Relaxed structures from a DFT study of the aqueous cleavage of the Sn-O bond of Sn(OH)-OSnOH (a cluster model of SnO) by HF; 3 further explicit waters

They can include metastable forms and fragments. Learned potentials proposed many of the starting structures.

The reactants' complex (1 F, 9 H, 6 O and 2 Sn atoms, singlet), relaxed in B3LYP-D4 in a continuum of water:
18
pbc="F F F"
O 1.99 1.192 0.668
Sn 2.697 0.517 -1.211
O 0.724 1.163 -2.049
Sn -1.317 0.972 -1.408
O -0.562 1.586 0.557
F -1.717 0.505 2.427
O -1.896 -1.821 1.413
O -0.77 -1.128 -0.887
O 1.775 -1.317 -0.669
H -1.043 1.14 1.368
H 0.443 1.439 0.655
H -1.207 -1.442 -0.037
H -1.879 -0.917 1.862
H 2.441 2.005 0.945
H 0.246 -1.251 -0.779
H -2.832 -2.052 1.32
H 0.799 1.462 -2.97
H 2.108 -2.053 -1.205

The products' complex (1 F, 9 H, 6 O and 2 Sn atoms, singlet), relaxed in B3LYP-D4 in a continuum of water:
18
pbc="F F F"
O -1.563 0.101 1.249
Sn -2.126 -1.286 -0.281
O -0.427 -2.444 0.247
Sn 2.708 0.24 0.393
O 1.718 -0.381 -1.367
F 1.692 2.074 0.404
O -0.81 0.038 -1.608
O 0.96 -0.675 1.468
O -0.916 2.34 -0.136
H -2.164 0.084 2.01
H 2.242 -0.225 -2.169
H -0.129 -3.04 -0.458
H 0.192 -0.165 -1.544
H -0.883 0.968 -1.266
H 0.6 -1.492 0.974
H 0.107 -0.15 1.536
H 0.053 2.348 0.043
H -1.252 1.664 0.504

An intermediate (1 F, 9 H, 6 O and 2 Sn atoms, singlet), relaxed in B3LYP-D4 in a continuum of water:
18
pbc="F F F"
O -1.416 -0.519 -1.1
Sn 0.137 -1.91 -1.148
O -0.454 -2.579 0.84
Sn -1.052 -1.567 2.703
O 0.442 -0.112 2.33
F -2.296 -0.399 1.494
O 1.783 1.798 -1.351
O 1.5 -0.506 0.011
O -0.8 1.822 -2.163
H -1.778 -0.407 -0.193
H 1.099 -0.079 3.043
H -0.298 -3.529 0.973
H 0.841 1.909 -1.651
H 1.963 2.562 -0.783
H 1.642 0.368 -0.452
H 1.12 -0.303 0.936
H -1.352 2.499 -1.745
H -1.082 0.952 -1.744
